Computed values

the reaction in which the HF2⁻ anion, accompanied by the NH4⁺ cation, splits the Si–O bond of Si(CH3)2(OH)–OSiH3 (a cluster model of a low-permittivity organosilicate) in water (microsolvated by 3 additional H2O, c(preassociated etchant) = 1 mol/L, associative path) was studied in r2SCAN-D4/SMD//B3LYP-D4 (remark: this method missed its lab check), where its Gibbs free energy of the reactant complex relative to the separated reactants at 25 °C equals 19.0 kJ mol⁻¹, its ΔG‡(TS1) vs. separated reactants (Si–F formation, 25 °C) equals 69.8 kJ mol⁻¹, its G(adduct intermediate) − G(separated reactants) at 25 °C equals 59.6 kJ mol⁻¹ and its Gibbs free energy of the product complex relative to the separated reactants at 25 °C equals 16.3 kJ mol⁻¹.